Simulation summary

Q: What does r2SCAN+rVV10 give for FrCuPaS3 (Cmcm)?
A: The electron effective mass is 7.40 m₀.

Task: estimate the r2SCAN meta-GGA result for monoclinic Co2 Ga5 Hf4 (#10).
Answer: DOS(EF) (with SOC) 0.41 per eV per atom

Task: estimate the r2SCAN meta-GGA result for tetragonal As1 Hf1 Ni5 (#123).
Answer: plasma energy 2.56 eV, RMS Fermi velocity 2.41 ×10⁵ m/s, product of resistivity and mean free path 21.1 ×10⁻¹⁶ Ω m², lowest free-carrier plasma energy 2.50 eV, maximum plasma energy ħω_p 2.59 eV and ρλ product along the best axis 18.9 ×10⁻¹⁶ Ω m²

Task: estimate the r2SCAN meta-GGA result for RuIrB2 (P-6m2).
Answer: volume per atom 10 Å3/atom

Task: estimate the r2SCAN meta-GGA result for rhombohedral Pt1 Ru2 Y4 (#166).
Answer: shear modulus G 33.3 GPa, Young's modulus 89.3 GPa, ν 0.34, ρ_calc 7.95 g cm⁻³, B 94.6 GPa and universal elastic anisotropy index 1.5

Q: What does r2SCAN meta-GGA give for monoclinic Rh6 Ta1 Zr5 (#12)?
A: The EFG tensor eigenvalue Vzz for Ta is 6.79 ×10²¹ V/m², the tantalum electric field gradient (EFG) asymmetry parameter is 0.14, the Ta quadrupolar coupling constant CQ (absolute value) is 520 MHz and the highest nuclear quadrupole resonance frequency of tantalum is 111 MHz.

Task: estimate the r2SCAN meta-GGA result for Y2Au2Sn (P42/mnm).
Answer: Bader partial charge averaged over Y sites 1.76 e, Bader partial charge averaged over Au sites -1.51 e and Bader partial charge averaged over Sn sites -0.50 e

Task: estimate the HSE06 hybrid DFT result for rhombohedral O3 Sr1 Ti1 (#167).
Answer: theoretical minimum direct band gap 3.40 eV and theoretical electronic band gap Eg with SOC included 3.39 eV
Experimentally, O3 Sr1 Ti1 (cubic perovskite) has a smallest direct gap of 3.75 eV (298 K, Gamma-Gamma). Experimentally, O3 Sr1 Ti1 (perovskite) has a band gap of 3.2 eV (n-type anode, band-gap light photon energy).

Q: What does r2SCAN meta-GGA give for monoclinic Cs2 F6 Rb3 Tl1 (#12)?
A: The electron effective mass is 1.20 m₀.

Q: What does r2SCAN meta-GGA give for cubic Ga2 N1 Ti3 (#213)?
A: The nitrogen 2p occupation number per atom is 4.2 and the occupied N 2p band center relative to the Fermi level is -4.62 eV.

Task: estimate the r2SCAN meta-GGA result for tetragonal Bi1 Sb1 Sc2 Zr2 (#107).
Answer: reflectance at 450 nm 42 %, reflectance at 550 nm 39 %, reflectance at 633 nm 47 % and reflectance at 650 nm 48 %

Q: What does r2SCAN+rVV10 give for triclinic (C10H10N2)(C4O4) (#2)?
A: The carbon 2p occupation number per atom is 2.6, the DOS-weighted average of E − E_VBM over occupied C 2p states is -5.09 eV, the hydrogen 1s occupation number per atom is 0.6, the DOS-weighted average of E − E_VBM over occupied H 1s states is -6.46 eV, the oxygen 2p occupation number per atom is 4.7 and the DOS-weighted average of E − E_VBM over occupied O 2p states is -2.72 eV.

Q: What does r2SCAN meta-GGA give for tetragonal Mg2 Ni1 Rh1 (#123)?
A: The electronic DOS at the Fermi energy is 0.39 per eV per atom.

Task: estimate the r2SCAN meta-GGA result for hexagonal Al3 Ca1 Zn2 (#191).
Answer: real part of the dielectric function at 633 nm -10 and imaginary part of the dielectric function at 633 nm 29

Q: What does r2SCAN+rVV10 give for monoclinic Cl6 In1 Na5 (#12)?
A: The energy offset between the first and second valence bands is 2.11 eV.

Task: estimate the r2SCAN meta-GGA result for NiRhSn2 (P-3m1) (remark: metallic, and in good metals electrons carry most of the heat).
Answer: ratio of bulk modulus to shear modulus 2.68, longitudinal wave velocity 4.68 km/s, shear wave velocity 2.33 km/s, average sound velocity 2.62 km/s, Debye temp. 297 K and minimum phonon thermal conductivity 0.75 W/mK

Q: What does r2SCAN meta-GGA give for orthorhombic Al1 V6 W1 (#38)?
A: The V 3d projected DOS at the Fermi level (states/eV per V atom) is 1.26, the W 5d projected DOS at the Fermi level (states/eV per W atom) is 0.52 and the Al 3p projected DOS at the Fermi level (states/eV per Al atom) is 0.33.

Task: estimate the HSE06 hybrid DFT result for tetragonal Cl5 Fr2 O1 W1 (#107).
Answer: theoretical electronic band gap 2.7 eV

Q: What does r2SCAN meta-GGA give for Zr4Co7Ge6 (Im-3m)?
A: The real part of the dielectric function at 633 nm is 9.0 and the imaginary part of the dielectric function at 633 nm is 27.

Task: estimate the r2SCAN meta-GGA result for hexagonal Al7 Mn3 Sc3 Si5 (#194).
Answer: silicon 3p occupation number per atom 2.9 and occupied Si 3p band center relative to the Fermi level -4.04 eV

Task: estimate the r2SCAN shifted to the HSE06 gap result for orthorhombic Cr1 Mg2 N3 (#36).
Answer: theoretical absorption threshold measured from the band-gap energy 0.05 eV, photon energy at which the direct absorption coefficient reaches 10 μm⁻¹ 2.23 eV, α_dir(589 nm) 6.7 per μm and ideal solar conversion efficiency of a 0.5 micron thick PV cell without phonon-assisted absorption 26.5 %

Task: estimate the r2SCAN meta-GGA result for rhombohedral Al2 Li1 Y4 Zn1 (#166).
Answer: EFG tensor eigenvalue Vzz for Li -0.02 ×10²¹ V/m², EFG tensor eigenvalue Vzz for Zn 0.25 ×10²¹ V/m², zinc electric field gradient (EFG) asymmetry parameter 0.00, Zn quadrupolar coupling constant CQ (absolute value) 0.730 MHz, highest nuclear quadrupole resonance frequency of zinc 0.219 MHz and EFG tensor eigenvalue Vzz for Al 0.25 ×10²¹ V/m²

Q: What does r2SCAN meta-GGA give for hexagonal B3 Co7 Ho2 (#191)?
A: The holmium 5d occupation number per atom is 2.3, the occupied Ho 5d band center relative to the Fermi level is -2.94 eV, the cobalt 3d occupation number per atom is 7.8, the occupied Co 3d band center relative to the Fermi level is -2.44 eV, the boron 2p occupation number per atom is 2.7 and the occupied B 2p band center relative to the Fermi level is -4.10 eV.

Task: estimate the r2SCAN meta-GGA result for monoclinic Au1 Pd8 V2 (#12).
Answer: theoretical electronic band gap Eg with SOC included 0.00 eV

Q: What does r2SCAN meta-GGA give for orthorhombic Ga3 Ir1 La4 (#25)?
A: The La 5d projected DOS at the Fermi level (states/eV per La atom) is 0.99, the La 4f projected DOS at the Fermi level (states/eV per La atom) is 0.11, the Ir 5d projected DOS at the Fermi level (states/eV per Ir atom) is 0.48, the Ga 4s projected DOS at the Fermi level (states/eV per Ga atom) is 0.023 and the Ga 4p projected DOS at the Fermi level (states/eV per Ga atom) is 0.65.

Task: estimate the r2SCAN meta-GGA result for orthorhombic B4 Ru1 Sc1 (#55).
Answer: plasma energy 3.03 eV, RMS Fermi velocity 4.65 ×10⁵ m/s, product of resistivity and mean free path 26.5 ×10⁻¹⁶ Ω m², lowest free-carrier plasma energy 2.85 eV, maximum plasma energy ħω_p 3.17 eV and ρλ product along the best axis 24.1 ×10⁻¹⁶ Ω m²

Task: estimate the r2SCAN meta-GGA result for tetragonal Cr1 Mo4 Ta3 (#123).
Answer: real part of the dielectric function at 633 nm -3.7 and imaginary part of the dielectric function at 633 nm 27

Q: What does r2SCAN meta-GGA give for hexagonal Bi3 Sn3 Ti10 (#189)?
A: The ρ × λ (worst axis) is 52.1 ×10⁻¹⁶ Ω m² and the current spin polarization is -3 %.

Q: What does r2SCAN+rVV10 give for hexagonal As4 Cl1 K1 O6 (#191)?
A: The Bader partial charge averaged over K sites is 0.91 e, the Bader partial charge averaged over As sites is 1.77 e, the Bader partial charge averaged over O sites is -1.20 e and the Bader partial charge averaged over Cl sites is -0.76 e.

Q: What does r2SCAN meta-GGA give for tetragonal Hf5 Pd3 (#123)?
A: The theoretical electronic band gap Eg with SOC included is 0.00 eV.

Q: What does r2SCAN meta-GGA give for tetragonal Ga3 Pt4 Sn1 Sr2 (#115) (remark: metallic, and in good metals electrons carry most of the heat)?
A: The ratio of bulk modulus to shear modulus is 5.74, the longitudinal wave velocity is 3.52 km/s, the shear wave velocity is 1.32 km/s, the average sound velocity is 1.50 km/s, the Debye temp. is 163 K and the minimum phonon thermal conductivity is 0.46 W/mK.

Task: estimate the r2SCAN meta-GGA result for tetragonal Ba1 Cu4 S2 Se1 (#123).
Answer: mean atoms-in-molecules (AIM) basin volume for Ba 25.1 Å^3, mean atoms-in-molecules (AIM) basin volume for Cu 13.0 Å^3, mean atoms-in-molecules (AIM) basin volume for Se 22.2 Å^3 and mean atoms-in-molecules (AIM) basin volume for S 22.4 Å^3